Calculated properties

With PBE, we obtain for Cd₂AsBr (No. 156) (-0.5% biaxial strain in the (0001) plane) an energy relative to the unstrained cell of 0.419 meV/atom and a mean in-plane stress, positive in tension of -0.390 GPa. Calculations on indium phosphide (+1.2% shear strain between [110] and [001]) with PBE+D3(BJ) yield an energy relative to the unstrained cell of 0.486 meV/atom and a shear stress of 0.502 GPa. With GFN1-xTB (tight binding), we obtain for B2NP (P3m1) (+2% biaxial strain in the (11-20) plane) an energy relative to the unstrained cell of 12.13 meV/atom and a mean in-plane stress, positive in tension of 10.34 GPa. With LDA, we obtain for SiC3 (P-4m2) (+3% biaxial strain in the (001) plane) an energy relative to the unstrained cell of 26.47 meV/atom and a mean in-plane stress, positive in tension of 17.00 GPa. Calculations on a freestanding sheet of GeBiSbTe₄ (+3% uniaxial strain along a shortest lattice vector) with PBEsol yield an energy relative to the unstrained cell of 4.898 meV/atom and a uniaxial stress, positive in tension of 2.333 N/m. Calculations on NiAs-type barium oxide (-0.5% biaxial strain in the (0001) plane) with MACE-MPA-0 (machine-learned potential) yield an energy relative to the unstrained cell of 0.514 meV/atom and a mean in-plane stress, positive in tension of -0.763 GPa. With PET-OMAD-S (machine-learned potential), we obtain for ordered Sc₀.₄In₀.₄Al₀.₂N (No. 160) (-0.75% uniaxial strain along [0001]) an energy relative to the unstrained cell of 0.737 meV/atom and a uniaxial stress, positive in tension of -2.771 GPa. Calculations on ordered RuCl₂.₅Br₀.₅ (No. 38) (+1.5% biaxial strain in the (001) plane) with rev-vdW-DF2 (remark: doubtful) yield an energy relative to the unstrained cell of 2.508 meV/atom.